First-principles data

barium magnesium silicide (BaMgSi) (Pnma), (010)-oriented surface, slab thickness = 4.8 Å | MACE-MPA-0 (machine-learned potential) | surface energy: 0.48 J/m²
Co5Pd3 (Amm2) | r2SCAN-L | magnetization M: 1.28 μB per atom
MoCoGe, (001) film, about 14 Å thick (on the ordered crystal's own axes), with Ta for the outermost Mo | DFT (r2SCAN) (remark: doubtful) | work function Φ: 4.34 eV
Nb₆CuAsP (P6̄) | PBEsol+DMFT | maximum dynamically screened moment of a d shell in the paramagnetic state: 0.131 Bohr magnetons | largest equal-time local magnetic moment of any d shell: 1.742 Bohr magnetons | m*/m_band: 1.113
NiAsS (Pca21), (010) surface, 11.2 Å film | DFT (r2SCAN) | work function Φ: 5.00 eV
AsNbO₄ (P1̄), 2D slab, 2-layer-thick film | DFT (LDA) | valence band maximum below the vacuum level: 6.50 eV
hexagonal WSi₂, Au_W defect, 1 out of 9 | optPBE-vdW | energy of substitution: 3.70 eV
Hf4GePN2 (P-6m2) | DFT-PBEsol | density of electronic states g(E) within roughly 0.2 eV on either side of the Fermi level: 0.254 states/eV per atom
intermetallic MoPt₃ (Pmmm), (110)-oriented surface, slab thickness = 4.5 Å | hybrid DFT (HSE06) | work function Φ: 5.39 eV
scandium rhodium zinc boride (Sc₂Rh₄Zn₂B) (I4/mmm) | DFT (r2SCAN) | density of electronic states g(E) within roughly 0.4 eV on either side of the Fermi level: 0.342 states/eV per atom
ordered RbBe₄As₀.₅P₂.₅ (P2/m) | HLE17 | orientationally averaged effective hole mass (harmonic average): 0.452 m_0
Sc2Zr2Ag (I4/mmm), neutral Sc-on-Zr antisite, 25-atom cell, from the pure elements | SevenNet-0 (machine-learned potential) | defect formation energy: -0.05 eV
B27 FeB, (001)-oriented surface, slab thickness = 5.9 Å | DFT (LDA) | work function Φ: 4.89 eV [lab value: FeB (Pnma): work function 3.6 eV]
intermetallic MgNi₃ (P6₃/mmc), (101̄0)-oriented surface, slab thickness = 8.9 Å | DFT (LDA) | work function Φ: 4.15 eV
calcium lutetium oxide (CaLu₂O₄) (Cmcm), Ag_Ca defect, 1 out of 4 | DFT-PBEsol | net spin magnetisation per cell: 1 Bohr magnetons | maximum local spin moment: 0.344 Bohr magnetons
intermetallic Zr₃Ti₂Ag (P4/mmm), (110)-oriented surface, slab thickness = 10.8 Å | HSE12 (remark: doubtful: it includes the strain energy of another functional's geometry) | surface energy: 1.66 J/m²
Ti₇C₃N₄ (R3̄m), Zr_Ti defect (site 2 of 4), x_Zr = 4.76% | DFT (r2SCAN) | a-axis lattice constant: 3.034 Å | c: 52.13 Å | mean dopant-site bond length (CN = 6): 2.225 Å | ΔV/V (per-atom volumes): 1.476 %
nickel bismuth oxide (NiBi₂O₆) (P4₂/mnm), (001)-oriented surface, slab thickness = 4.9 Å | hybrid DFT (HSE06) (remark: doubtful) | conduction band minimum below the vacuum level: 5.16 eV
ordered W₀.₅Mo₀.₅O₂ (C2/m), Sb_Mo defect, 1 out of 6 | PET-OMAD-S (machine-learned potential) | energy of substitution: 2.35 eV
NbSnS2Se2 (P-3m1), Sb substituting for Sn, 1 in 4 | SCAN+rVV10 | density of electronic states g(E) within roughly 0.4 eV on either side of the Fermi level: 0.368 states/eV per atom
ordered ZnS₀.₅Se₀.₂₅Te₀.₂₅ (I4̄), As_Se defect, 1 out of 5 | DFT (r2SCAN) | net spin magnetisation per cell: 1 Bohr magnetons | maximum local spin moment: 0.271 Bohr magnetons
intermetallic Ti₅Ru₄Al (P4/mmm) | DFT-PBEsol | K_0: 198 GPa
Hf2Ta2WC5 (R-3m), neutral C vacancy (next to 3 Ta and 3 W), 40-atom cell | hybrid DFT (HSE06) | density of electronic states g(E) within roughly 0.4 eV on either side of the Fermi level: 0.205 states/eV per atom
double perovskite MgLa₂RhO₆, (010)-oriented surface, slab thickness = 5.6 Å | DFT-PBEsol | density of electronic states g(E) within roughly 0.2 eV on either side of the Fermi level: 0.467 states/eV per atom | DOS spin polarization near E_F: -86.31 % | maximum local spin moment: 0.459 Bohr magnetons
Pb₂SnSTeSe (Cm) | SevenNet-l3i5 (machine-learned potential) | volume per atom: 30.3 Å³ per atom
HgSnBi2 (Fm-3m), (110) surface, 13.5 Å film | hybrid DFT (HSE06) | calculated energy gap: 0.00 eV
ordered Cd₂Se₀.₅S₀.₅Po (I4̄) | WC | volume per atom: 31.7 Å³ per atom
indium gold antimonide (InAu₂Sb) (P6̄m2) | DFT-PBEsol | calculated energy gap: 0.00 eV
intermetallic YPt₂Cu₂ (I4/mmm), (100)-oriented surface, slab thickness = 3.7 Å | hybrid DFT (HSE06) (remark: doubtful) | density of electronic states g(E) within roughly 0.2 eV on either side of the Fermi level: 0.444 states/eV per atom
Ta3VPt4 (Fmm2) | hybrid DFT (HSE06) | enthalpy of formation: -0.80 eV per atom
intermetallic CoNi₄ (C2/m), (100)-oriented surface, slab thickness = 7.1 Å | DFT-PBEsol | calculated energy gap: 0.00 eV
1T-ZrTe₂ (P3̄m1), Rh_Zr defect, 1 out of 9 | r2SCAN+D3(BJ) | energy of substitution: 2.66 eV